Calculated properties

Co(CO)3(NO) adsorbed on the clean NiAl(110) surface (molecular adsorption, coverage 1.08 nm⁻²) was studied in vdW-DF2, where its length of the shortest adsorbate-to-surface O-Al bond equals 1.81 Å.

CoCp(CO)2 adsorbed on amorphous Al2O3 with 7.2 OH per nm² (coverage 0.90 per nm², intact) was studied in r2SCAN+rVV10 (remark: one small patch, and a learned potential made the glass; the surface is metastable, as it has a lower form), where its length of the shortest adsorbate-to-surface O-Al bond equals 2.22 Å, its largest change in Co-C bond length on adsorption equals 0.038 Å, its largest C-C bond length change upon adsorption equals 0.034 Å and its largest change in C-O bond length on adsorption equals 0.014 Å.

Within r2SCAN+rVV10, H2O adsorbed on AlN(0001), F-terminated at θ = 3/4 with respect to top Al (molecular adsorption, coverage 1.00 nm⁻²) (remark: the slab has an unscreened polarization field; a bond of the surface opens) is found to have a length of the shortest adsorbate-to-surface O-Al bond of 1.85 Å, a shortest H···F hydrogen-bond distance (adsorbate O-H donor) of 1.74 Å and a largest change in O-H bond length on adsorption of 0.028 Å.

Within rev-vdW-DF2, ethanol adsorbed on clean Al(111) (molecular adsorption, coverage 0.91 nm⁻²) is found to have a length of the shortest adsorbate-to-surface O-Al bond of 2.06 Å.

Within rev-vdW-DF2, SiO* on Al/Rh-terminated RhAl(110) is found to have a d(O_ads–Al_surf), shortest of 1.84 Å, a d(Si_ads–Rh_surf), shortest of 2.33 Å, a d(Si_ads–Al_surf), shortest of 2.55 Å and an internal O-Si bond length of the adsorbate of 1.62 Å.

H2O adsorbed on Al-terminated RuAl(100) was studied in rev-vdW-DF2, where its d(O_ads–Al_surf), shortest equals 2.06 Å and its internal O-H bond length of the adsorbate equals 0.98 Å.

SiO* on Al/Co-terminated CoAl(110) was studied in rev-vdW-DF2, where its d(O_ads–Al_surf), shortest equals 1.90 Å, its d(O_ads–Co_surf), shortest equals 2.11 Å, its d(Si_ads–Co_surf), shortest equals 2.22 Å, its d(Si_ads–Al_surf), shortest equals 2.69 Å and its internal O-Si bond length of the adsorbate equals 1.70 Å.

Within rev-vdW-DF2, CH3O on Al-terminated Al3Ta(110) is found to have a d(O_ads–Al_surf), shortest of 1.91 Å, an internal C-H bond length of the adsorbate of 1.10 Å and an internal C-O bond length of the adsorbate of 1.45 Å.

Within rev-vdW-DF2, adsorbed CF3C(O)CC(CF3)O on Al-terminated θ-CuAl2(001) is found to have a d(O_ads–Al_surf), shortest of 1.80 Å, a d(C_ads–Al_surf), shortest of 2.00 Å, a longest oxygen-carbon bond length in the adsorbate of 1.52 Å, a longest C–C bond in the adsorbed species of 1.52 Å and a longest carbon-fluorine bond length in the adsorbate of 1.39 Å.